compound & space group & case & method & result \\
\hline
CaPtP & P-6m2 & - & DFT (LDA) & density of states N(E) averaged over approximately EF ± 0.4 eV 0.410 states/eV per atom \\
monoclinic indium germanate & - & niobium incorporated on the indium sublattice, sublattice concentration 1/6 & DFT (r2SCAN) & lattice constant a 6.886 Å; b 8.688 Å; c 4.957 Å; mean distance between the dopant and its 6 nearest neighbours 2.055 Å; relative change in volume per atom 0.984 % \\